Computed values

compound  case  functional  remark  result
clean (111) surface of aluminum  surface Al atom (bonded to 2 Al, and to 3 F and Cl of the adsorbate; 1.9 Å above the adsorbate-free surface's top heavy atom) beside reacted ClF3 (split into Cl (on Al) and 3 × F (on Al)), surface coverage 0.91 nm⁻²  r2SCAN ΔSCF on r2SCAN+rVV10 geometries  its lab check passed, but had no case like this; other products may be lower  Al 2p3/2 BE (vs. E<sub>F</sub>, one-point calibration to experiment) 74.50 eV; binding energy offset of the aluminum 2p3/2 photoemission peak from the substrate's own peak 1.85 eV; initial-state contribution to the Al 2p3/2 core-level shift relative to the substrate peak 1.00 eV; Al 2p3/2 core-level shift from the substrate line (final-state part only) 0.85 eV
clean α-Al<sub>2</sub>O<sub>3</sub>(0001) surface  surface Al atom (bonded to 3 O, and to Br of the adsorbate; 0.2 Å above the adsorbate-free surface's top heavy atom) beside intact adsorbed Br2, surface coverage 0.73 nm⁻²  PBEsol ΔSCF on r2SCAN+rVV10 geometries  its lab check passed, but had no case like this; its calibration, in a metal, may not carry over  Al 2p3/2 BE (vs. E<sub>vac</sub> of the adsorbate-free surface, one-point calibration to experiment) 78.70 eV